First-principles data

When the reaction Ge2H6(g) → GeH3* + GeH3* (dissociative adsorption; GeH3 goes to the Ga atom and GeH3 to the Si atom) at the two atoms of one dimer (bare Si and bare Ga) on otherwise H-terminated Si(001)-(2×1) (in-plane supercell area 2.36 nm²) is calculated with r²SCAN+rVV10, the TS distance between the Ge and Ga atoms that become bonded is 3.06 Å, the TS distance between the Ge and Si atoms that become bonded is 2.62 Å, the R(Ge-Ge) in the transition-state geometry, bond broken is 2.59 Å and the lower bound on the size of the imaginary frequency along the reaction coordinate at the TS is 201 cm-1.